nickel(II) telluride (No. 84) was studied in r2SCAN+rVV10, where its net magnetization equals 0.00 μ_B/atom.
Within r2SCAN, Co8Ni23Os (P4/mmm) is found to have a maximum local magnetic moment of 2.08 μ_B, a μ_0M_s of 1.11 T, an abs((N_↑ − N_↓)/(N_↑ + N_↓)) at EF of 69 % and a magnetic energy difference ΔE = E_other − EFM (lowest-energy other order) of 56 meV per magnetic atom.
Within r2SCAN, a (110) slab of intermetallic Fe3Co4 (No. 139) is found to have a non-dissociative H2O adsorption energy with the r2SCAN functional of -0.56 eV.
intermetallic EuZn2Sn2 (No. 129) was studied in r2SCAN+rVV10, where its atomic volume equals 23.2 Å^3/atom.